Calculated properties

Formula  System  Method  Remark  Mean cation–F bond length for 3-coordinate F on the positively polarized surface [Å]  Mean Bader charge q_B of μ_3-F at the surface on the positive side of the polarization [e]
free-standing (011) slab of polar orthorhombic (Pca21) ZrO2 with 8 cation layers  polar axis along c, 3 O per surface replaced by 2 F each, per 38 Å² cell  r2SCAN+rVV10  not checked against measurements  2.24  -0.77